Calculated properties

Within transition-state theory on HSE06-D3(BJ)//r2SCAN+rVV10, the reaction O-P(NMe2)2* + H2O → O-P(NMe2)(OH)* + HNMe2 (co-reactant's ligand exchange; following O-H* + P(NMe2)3 → O-P(NMe2)2* + HNMe2; the grafted P is bonded to one O of the surface) on α-cristobalite SiO2(101) surface with 4.9 single silanol groups/nm² (computational cell spanning 1.63 nm^2) (remark: r2SCAN+rVV10 missed its lab check on barriers; a higher saddle may lie on the way; a lower path may exist) is found to have a log10 of the rate constant of crossing the barrier in s⁻¹ (from the adsorbed state, 300 °C) of -2.3 and a log10 of the rate constant of crossing the barrier in s⁻¹ (from the adsorbed state, 400 °C) of 0.1.
The etch step (*N)2(*NH)SiF + HF(g) → (*N)(*NH)SiF2 + *NH (HF breaking the Si-N back bond (to *N)) on a-Si3N4 surface model with 4.3 NH2 sites and 4.3 NH sites per nm² (central Si with r(Si–F) = 1.61 Å and r(Si–N) = 1.70, 1.78, 1.82 Å before reaction, scissile bond 1.78 Å, A_cell = 1.16 nm²) was studied in transition-state theory on HSE06-D3(BJ)//r2SCAN+rVV10 (remark: r2SCAN+rVV10 missed its lab check on barriers; a higher saddle may lie on the way; a proton is already shared or passed in the adsorbed state; its edge-sharing tetrahedra may be unusually reactive; one patch of a glass that a learned potential made; one site of one small amorphous model; the surface is metastable, as it has a lower form), where its log10 of the rate constant of crossing the barrier in s⁻¹ (from the adsorbed state, 25 °C) equals -12.8, its log10 of the rate constant of crossing the barrier in s⁻¹ (from the adsorbed state, 250 °C) equals -1.8 and its log10 of the rate constant of crossing the barrier in s⁻¹ (from the adsorbed state, 600 °C) equals 4.1.